{"compound": "monoclinic Mo₄S₃Se₅", "space_group": "Pm, monoclinic", "system": "+1% strain along [100], no Poisson relaxation", "method": "PBE+D3(BJ)", "direction-averaged hole mass mh (harmonic mean) [m_0]": 0.844, "strain energy Es [meV per atom]": 1.031, "axial stress under uniaxial loading (tensile positive) [GPa]": 1.933}
{"compound": "t-hafnium(IV) oxide", "method": "rev-vdW-DF2", "remark": "doubtful", "direction-averaged hole mass mh (harmonic mean) [m_0]": 1.190}